When a free-standing (010) film of 6 cation layers cut from polar orthorhombic (Pca21) HfO2 (polar axis c, at +1.5% biaxial strain, bare) is calculated with r²SCAN+rVV10 (remark: not checked against measurements; it may have no barrier to the lower form; only metastable), the layer-averaged cation Bader charge (cation layer 1 from the surface, mean of top and bottom) is 2.57 e, the layer-averaged cation Bader charge (cation layer 2 from the surface, mean of top and bottom) is 2.65 e and the layer-averaged cation Bader charge (cation layer 3 from the surface, mean of top and bottom) is 2.67 e.